First-principles data

trigonal In₃PSb₂ (#156), neutral In antisite on the P site (site 1 of 2), 36-atom cell, μi = μi(pure element) by LDA (remark: doubtful: it includes the strain energy of another functional's geometry) → defect formation enthalpy ΔHf 1.20 eV
monoclinic SnGe₆STe₆ (#8), neutral O in an interstitial position, 42-atom cell, μi = μi(pure element) by HSE06 (remark: doubtful: it includes the strain energy of another functional's geometry) → defect formation enthalpy ΔHf -0.48 eV
monoclinic Mo₂WTaN₄ (#5), neutral N vacancy (next to 3 Mo, 2 Ta and 1 W), 24-atom cell, μi = μi(pure element) by MS1 (remark: doubtful: it includes the strain energy of another functional's geometry) → defect formation enthalpy ΔHf 0.86 eV
tetragonal SnAlTi₂ (#123), neutral Al self-interstitial, 32-atom cell, μi = μi(pure element) by LDA (remark: doubtful: it includes the strain energy of another functional's geometry) → defect formation enthalpy ΔHf 2.12 eV
rhombohedral GaNiMgSr (#160), neutral Ga antisite on the Ni site, 32-atom cell, μi = μi(pure element) by PBEsol → defect formation enthalpy ΔHf -0.24 eV
monoclinic Zn₄S₃Se (#8), neutral S vacancy (site 1 of 6), 32-atom cell, μi = μi(pure element) by r2SCAN → defect formation enthalpy ΔHf 4.08 eV
tetragonal Al₃Fe₄Ta (#123), neutral Al vacancy (next to 5 Al, 8 Fe and 1 Ta), 32-atom cell, μi = μi(pure element) by BEEF-vdW (remark: doubtful: it includes the strain energy of another functional's geometry) → defect formation enthalpy ΔHf 3.38 eV
tetragonal Al₄Ga₃ZnCa₂ (#115), neutral Ga self-interstitial, 30-atom cell, μi = μi(pure element) by vdW-DF2 (remark: doubtful: it includes the strain energy of another functional's geometry) → defect formation enthalpy ΔHf 3.07 eV
monoclinic Ti₂HfGeO₈ (#6), neutral Ge self-interstitial, 24-atom cell, μi = μi(pure element) by PBEsol → defect formation enthalpy ΔHf 1.66 eV
rhombohedral Mo₃Ta₂ (#166), neutral Ta vacancy, 35-atom simulation cell, Ta-rich chemical potentials by HSE06 (remark: doubtful: it includes the strain energy of another functional's geometry) → defect formation enthalpy ΔHf 5.40 eV
tetragonal Ir₂Ca₂GeSi (#99), neutral Ir vacancy, 24-atom cell, μi = μi(pure element) by r2SCAN → defect formation enthalpy ΔHf 1.91 eV
Y5S6 (C2/m), neutral H interstitial, 33-atom cell, S-rich by PET-MAD-S 1.6 (machine-learned potential) → defect formation enthalpy ΔHf 0.14 eV
CrIr5 (Amm2), neutral Ir vacancy (site 2 of 5), 36-atom cell, Cr-rich by LDA (remark: doubtful: it includes the strain energy of another functional's geometry) → defect formation enthalpy ΔHf 2.10 eV
orthorhombic AlCo₅MoTa (#38), neutral Co vacancy (site 3 of 3), 32-atom cell, μi = μi(pure element) by HSE06 (remark: doubtful: it includes the strain energy of another functional's geometry) → defect formation enthalpy ΔHf 0.01 eV
monoclinic Zn₃CdMg₃O₇ (#8), neutral O self-interstitial, 28-atom cell, μi = μi(pure element) by MS0 (remark: doubtful: it includes the strain energy of another functional's geometry) → defect formation enthalpy ΔHf 1.06 eV
monoclinic Al₂InSb₃ (#6), neutral In antisite on the Sb site (site 3 of 6), 48-atom cell, μi = μi(pure element) by HSE06 (remark: doubtful: it includes the strain energy of another functional's geometry) → defect formation enthalpy ΔHf 2.56 eV